Computed values

We ran HSEsol on delafossite CuGaO2 (R-3m) and found that its energy of formation is -1.50 eV/atom.

We ran HSE06 on Cu2 Nb1 Rb1 S2 Se2 (Ama2) and found that its energy of formation is -0.94 eV/atom.

We ran r2SCAN on Mg4 N4 Th1 (I4/m) and found that its energy of formation is -1.10 eV/atom.

We ran HSE06 on Ba2BiNbO6 (R-3) and found that its energy of formation is -2.50 eV/atom.

We ran r2SCAN+rVV10 on F8 Na1 O4 Rb4 V1 W1 (Pmm2) and found that its energy of formation is -2.92 eV/atom.

We ran r2SCAN+rVV10 on Hg4 K1 Na2 Y3 (P4/nmm) and found that its energy of formation is -0.39 eV/atom.

We ran r2SCAN on Hf2GaSnB2 (Imm2) and found that its energy of formation is -0.67 eV/atom.

We ran r2SCAN+rVV10 on Li2 O7 Sn3 (Pnma) and found that its energy of formation is -1.92 eV/atom.